{"compound": "reaction Rh(acac)3(g) + 9 (CH3)2NNH2(g) → Rh(s) + 9 CH3NCH2(g) + 9 HCN(g) + 6 CO(g) + 39/2 H2(g)", "system": "acac: acetylacetonate", "method": "RPBE//rev-vdW-DF2", "remark": "this method missed its lab check, putting depositions too far uphill", "reaction energy from total electronic energies [eV]": 20.12, "ΔrG at 200 °C, pi = 1 bar for every gas [eV]": -8.91, "ΔrG at 300 °C, pi = 1 bar for every gas [eV]": -13.76, "ΔrG at 400 °C, pi = 1 bar for every gas [eV]": -18.65}
{"compound": "the reaction IrCp(CO)2(g) + 1/2 chd(g) → Ir(s) + 1/2 C6H6(g) + CpH(g) + 2 CO(g)", "system": "chd: 1,3-cyclohexadiene", "method": "r2SCAN+rVV10//rev-vdW-DF2", "remark": "this method missed its lab check, putting depositions too far uphill", "reaction energy from total electronic energies [eV]": 1.22, "ΔrG at 200 °C, pi = 1 bar for every gas [eV]": -0.28, "ΔrG at 300 °C, pi = 1 bar for every gas [eV]": -0.56, "ΔrG at 400 °C, pi = 1 bar for every gas [eV]": -0.83}
{"compound": "the reaction Mo(acac)3(g) + 9/2 N2H4(g) → Mo(s) + 9 HCN(g) + 6 CO(g) + 15 H2(g)", "system": "acac: acetylacetonate", "method": "rev-vdW-DF2", "remark": "this method missed its lab check, putting depositions too far uphill", "reaction energy from total electronic energies [eV]": 21.32, "ΔrG at 200 °C, pi = 1 bar for every gas [eV]": 0.53, "ΔrG at 300 °C, pi = 1 bar for every gas [eV]": -2.92, "ΔrG at 400 °C, pi = 1 bar for every gas [eV]": -6.39}
{"compound": "reaction Ru(acac)3(g) + 3/2 CH3CH(CH3)OH(g) → Ru(s) + 3/2 CH3C(CH3)O(g) + 6 C2H4(g) + 3 CO2(g)", "system": "acac: acetylacetonate", "method": "rev-vdW-DF2", "remark": "this method missed its lab check, putting depositions too far uphill", "reaction energy from total electronic energies [eV]": 4.11, "ΔrG at 200 °C, pi = 1 bar for every gas [eV]": -2.57, "ΔrG at 300 °C, pi = 1 bar for every gas [eV]": -3.83, "ΔrG at 400 °C, pi = 1 bar for every gas [eV]": -5.07}
{"compound": "reaction Pt(CH3)2(cod)(g) + 2 SiH3Cl(g) → PtSi(s) + SiCl2(g) + 4 C2H2(g) + 5 H2(g) + 2 CH3(g)", "system": "cod: 1,5-cyclooctadiene", "method": "optB88-vdW//rev-vdW-DF2", "remark": "this method missed its lab check, putting depositions too far uphill", "reaction energy from total electronic energies [eV]": 12.64, "ΔrG at 200 °C, pi = 1 bar for every gas [eV]": 5.02, "ΔrG at 300 °C, pi = 1 bar for every gas [eV]": 3.68, "ΔrG at 400 °C, pi = 1 bar for every gas [eV]": 2.33}
{"compound": "reaction Ru(PhEt)(chd)(g) → Ru(s) + 19/2 C(s) + 9/2 CH4(g)", "system": "PhEt: ethylbenzene, chd: 1,3-cyclohexadiene", "method": "RPBE//rev-vdW-DF2", "remark": "this method missed its lab check, putting depositions too far uphill", "reaction energy from total electronic energies [eV]": -4.70, "ΔrG at 200 °C, pi = 1 bar for every gas [eV]": -7.06, "ΔrG at 300 °C, pi = 1 bar for every gas [eV]": -7.49, "ΔrG at 400 °C, pi = 1 bar for every gas [eV]": -7.91}
{"compound": "the reaction CoCl2(g) + H2O(g) → Co(s) + 1/2 O2(g) + 2 HCl(g)", "method": "RPBE//rev-vdW-DF2", "remark": "this method missed its lab check, putting depositions too far uphill", "reaction energy from total electronic energies [eV]": 1.43, "ΔrG at 200 °C, pi = 1 bar for every gas [eV]": 1.16, "ΔrG at 300 °C, pi = 1 bar for every gas [eV]": 1.14, "ΔrG at 400 °C, pi = 1 bar for every gas [eV]": 1.12}
{"compound": "reaction 3 Rh(CH2CHCH2)(CO)2(g) + 4 SiH3CH3(g) → Rh3Si4(s) + 13/3 CH3CHCH2(g) + 6 CO(g) + 13/2 H2(g)", "method": "optB88-vdW//rev-vdW-DF2", "remark": "this method missed its lab check, putting depositions too far uphill", "reaction energy from total electronic energies [eV]": -0.39, "ΔrG at 200 °C, pi = 1 bar for every gas [eV]": -6.65, "ΔrG at 300 °C, pi = 1 bar for every gas [eV]": -7.83, "ΔrG at 400 °C, pi = 1 bar for every gas [eV]": -9.01}